Zr2N [P42/mnm], (221) surface by GGA-PBEsol => surface energy 2.33 J m⁻²
SiSe₂O₆ (2 0 1) surface [Pa3̄, no. 205] by r2SCAN+rVV10 => surface energy 0.98 J m⁻²
Al₃GaP₂S₃ (1 0 1̄) surface [P2₁, no. 4] by r²SCAN => surface energy 0.63 J m⁻²
CuNi₃Si₄ (1 1 1) surface [Pm, no. 6], no spin by r²SCAN => surface energy 1.52 J m⁻²
alpha-Dy₂Si₂O₇ (0 0 1) surface, another cut by r²SCAN => surface energy 1.08 J m⁻²
PdCuTe₂ (011̄1) surface [P3̄m1, no. 164] by GGA-PBEsol => surface energy 0.44 J m⁻²
NaAg2 [Fd-3m], (331) surface by r²SCAN => surface energy 0.72 J m⁻²
TaInO₃ (3 1 1) surface [Fd3̄m, no. 227] by r²SCAN => surface energy 0.95 J m⁻²
TiPbBa₂O₆ (3 1 1) surface [Fm3̄m, no. 225] by r²SCAN => surface energy 0.99 J m⁻²
NaPrSnS3 [P3m1], (01-11) surface by r2SCAN+rVV10 => surface energy 0.55 J m⁻²
NbCs₃Te₄ (1 1 1) surface [Pnma, no. 62] by r2SCAN+rVV10 => surface energy 0.23 J m⁻²
BeSiO3 [Cc], (11-1) surface by r²SCAN (remark: may be polar) => surface energy 1.28 J m⁻²
fluorite TiO₂ (1 1 0) surface by r²SCAN => surface energy 0.43 J m⁻² [expt.: TiO2 (rutile, P42/mnm): mean surface energy 2.2 J/m² (calorimetry)]
GaTa₃C (0 1 1) surface [Cmcm, no. 63] by r²SCAN => surface energy 2.75 J m⁻²
Ag2CuTaTe4 [P-42m], (001) surface by r²SCAN => surface energy 0.35 J m⁻²
ordered Sc₀.₁₂₅Ga₀.₈₇₅N (0 2 3) surface [Cm, no. 8] by r²SCAN => surface energy 1.79 J m⁻²
Cr₂Zr (1 1 0) surface [I4₁/amd, no. 141] by r²SCAN => surface energy 2.05 J m⁻²
PtRh (101̄1) surface [R3̄m, no. 166] by r²SCAN => surface energy 2.30 J m⁻²
Al₂AgLiTe₄ (1 1 0) surface [I4̄, no. 82] by r2SCAN+rVV10 => surface energy 0.47 J m⁻²
PON (0 1 0) surface [P2₁2₁2₁, no. 19] by r²SCAN => surface energy 1.20 J m⁻²
InCaSi (011̄1) surface [P3m1, no. 156] by r²SCAN => surface energy 0.54 J m⁻²
WO₃ (0 1 0) surface [P2₁, no. 4] by r²SCAN => surface energy 1.05 J m⁻²
GaIn₈Ag₃ (1 1 2) surface [P422, no. 89] by GGA-PBEsol => surface energy 0.59 J m⁻²
BP3O6N2 [P1], (01-1) surface by r²SCAN (remark: may be polar) => surface energy 1.15 J m⁻²